{"formula": "InAsS3", "sg": "Pnma", "case": "interstitial As, in the growth that favours it most", "xc": "r²SCAN+rVV10 with HSE06 band edges", "defect formation energy at mid-gap [eV]": 0.20}
{"formula": "rhombohedral GST124 (GeSb2Te4)", "sg": "R3m", "case": "promethium-for-antimony substitution, 3a site, fractional coordinates 0, 0, 0.48, growth limit where the defect forms most readily", "xc": "r²SCAN+rVV10 with HSE06 band edges", "defect formation energy at mid-gap [eV]": 0.56}
{"formula": "trigonal Bi2Mg2Ca", "sg": "P-3m1", "case": "lanthanum-for-calcium substitution, at the allowed chemical potentials that minimize its formation energy", "xc": "r²SCAN+rVV10 with HSE06 band edges", "remark": "further charges may be stable", "defect formation energy at mid-gap [eV]": -0.01}
{"formula": "rhombohedral indium gallium zinc oxide (ZnInGaO4)", "sg": "R3m", "case": "silicon-for-zinc substitution, at the allowed chemical potentials that minimize its formation energy", "xc": "r²SCAN with HSE06 band edges", "remark": "further charges may be stable", "defect formation energy at mid-gap [eV]": -2.14}